According to r²SCAN+rVV10, C₁₂H₈Br₂O₄S₂ (C2/c, no. 15) has a volume of 12 Å³/atom.